Calculated properties

DFT-PBEsol run on FeV2 (space group P-3m1) finished: electronic density of states near the Fermi level (within about 0.2 eV) = 0.593 states/eV per atom, GH = 103.7 GPa, isotropic Young's modulus in the Voigt–Reuss–Hill (VRH) scheme = 272.2 GPa, elastic stiffness c11 = 373.6 GPa, elastic stiffness c12 = 164.0 GPa, elastic stiffness c13 = 190.0 GPa
DFT-HSE06 run on Ag4GeSb3Te8 (space group R-3m), Va_Ag^{0} center (site 2 of 2), 32-atom cell, from the pure elements (remark: doubtful: it includes the strain energy of another functional's geometry) finished: energy of formation = 0.10 eV
DFT-HSE06 run on ordered Mg0.25Zn0.75Se0.75Te0.25 (space group R3m), (11-20) slab, 8.2 Å film finished: ionization potential = 6.17 eV
DFT-r2SCAN run on Fe8GaNbTa2 (space group P3m1), Va_Ta^{0} center (next to 12 Fe, 1 Ga and 3 Nb), 36-atom cell (remark: doubtful) finished: electronic density of states near the Fermi level (within about 0.4 eV) = 0.881 states/eV per atom, spin polarization around the Fermi energy = -1.85 %, maximum spin magnetic moment on a single atom = 2.156 μ_B
DFT-HSE06 run on CCrHfN (space group P4/mmm), Si_C center, 1 in 8 finished: net spin magnetic moment per cell = 0.000 μ_B, maximum spin magnetic moment on a single atom = 2.752 μ_B
DFT-r2SCAN run on Ga3Al5As8 (space group Pmm2) finished: a-axis lattice constant = 4.016 Å, b lattice parameter = 8.026 Å, c-axis length = 11.34 Å
SevenNet-l3i5 (machine-learned potential) run on F5SrTi (space group C2/c), Ti_Sr^{0} center, 28-atom cell, from the pure elements finished: energy of formation = 4.04 eV
DFT-r2SCAN run on Ba3LaO4 (space group P-1), Cl substituting for O (next to 4 Ba and 2 La), 1 in 16 finished: electronic density of states near the Fermi level (within about 0.4 eV) = 0.274 states/eV per atom
DFT-r2SCAN run on Ge2NbSi2W (space group C2/m) finished: minimum interatomic distance = 2.650 Å
DFT-r2SCAN run on Ge6Se5Te (space group Cm), (010) slab, 11.9 Å film finished: γ_surf = 0.31 J m⁻²
mBEEF run on CaHf5Al2N2 (space group P-1), far pair (remark: doubtful: it includes the strain energy of another functional's geometry) finished: binding energy Eb of the defect pair (negative for attraction) = 0.131 eV
DFT-PBEsol run on Bi3Sr2 (space group Pnna), (001) slab, 9.9 Å film (remark: doubtful: the cells may differ in a second way, such as a distortion that only some of them made, so their differences needn't come from the stated change) finished: γ_surf = 0.69 J m⁻²
r2SCAN+D4 run on BiGaO3 (space group R-3), S substituting for O, 1 in 24 finished: computed widest gap in the density of states around EF = 3.078 eV, computed E_gap (HOMO-LUMO) = 3.078 eV
DFT-HSE06 run on Br6Cs2GePb (space group I4/mmm), Cl_Br center, 1 in 18 finished: a-axis lattice constant = 8.151 Å, c-axis length = 11.53 Å, average distance from the dopant site to its 2 nearest neighbors = 2.774 Å, ΔV/V (per-atom volumes) = 0.093 %
GFN1-xTB (tight binding) run on NbS (space group P-6m2) finished: electronic density of states near the Fermi level (within about 0.4 eV) = 1.635 states/eV per atom
optB88-vdW run on YTaGe (space group I4/mmm), Nb substituting for Ta, 1 in 10 (remark: doubtful: it includes the strain energy of another functional's geometry) finished: substitution energy = -0.17 eV
DFT-HSE06 run on AlCoRh2 (space group Fm-3m), (110) slab, 6.3 Å film (remark: doubtful: it includes the strain energy of another functional's geometry) finished: γ_surf = 2.01 J m⁻²
DFT-r2SCAN run on InAl3P4 (space group Cm) finished: enthalpy of formation = -0.63 eV atom⁻¹
GFN1-xTB (tight binding) run on O5Ti4 (space group I4/m), C_O center (5-fold site), 5% C finished: electronic density of states near the Fermi level (within about 0.4 eV) = 2.045 states/eV per atom
DFT-PBEsol run on Au2RhSc3 (space group P4/mmm), (110) slab, 9.3 Å film (remark: doubtful) finished: electronic density of states near the Fermi level (within about 0.2 eV) = 0.689 states/eV per atom
DFT-PBEsol run on Ir2AuZn3 (space group Cmmm), neutral Au-on-Ir antisite, 24-atom cell, from the pure elements finished: energy of formation = 0.16 eV
r2SCAN+rVV10 run on CoCr3 (space group Pm-3n), Va_Co^{0} center, 32-atom cell, Cr-rich finished: energy of formation = 4.06 eV
DFT-r2SCAN run on InGa2AlAs4 (space group I-42m), neutral As vacancy, 32-atom cell, from the pure elements finished: energy of formation = 3.31 eV
PET-OMAD-S (machine-learned potential) run on C2Hf4SbZn (space group P-6m2), Nb_Hf center (site 1 of 2), 1 in 16 finished: substitution energy = 0.62 eV